According to r2SCAN on HSE06 geometries, the point defect Sc(Si) in quartz (silicon dioxide) (space group P3₂21, #154) (charge +1, spin 1, about C1 symmetry, nucleus: Sc with 5 O at 1.85 to 2.32 Å, part of the defect, 3.27 Å from the atom with the most spin) (remark: not checked against measurements; a lower, rearranged state exists) has an eQV_zz/h at the ⁴⁵Sc nucleus of 36.3 MHz. At the DFT-HSE06 level, Sc on Si's site in diamond cubic Si (space group Fd-3m) (charge 0, spin 1/2, about Cs symmetry, nucleus: Sc with 4 Si at 2.61 to 2.67 Å, part of the defect, 2.67 Å from the atom with the most spin) (remark: not checked against measurements; sensitive to the k-mesh) shows an eQV_zz/h at the ⁴⁵Sc nucleus of 2.35 MHz and a ηQ of 0.69.